DFT results

Within GGA-PBEsol, the Ca-Sr-Zn compound CaSr3Zn2 (P4mm) is found to have a resistivity times mean free path, ρλ (in the basal plane) of 17.24 10⁻¹⁶ Ω m², a resistivity times mean free path, ρλ (along c) of 22.14 10⁻¹⁶ Ω m², a Poisson's ratio (Hill average) of 0.217, a longitudinal speed of sound in a polycrystal of 3.424 km/s, a transverse speed of sound in a polycrystal of 2.059 km/s and an elastic Debye temperature of 210.2 K.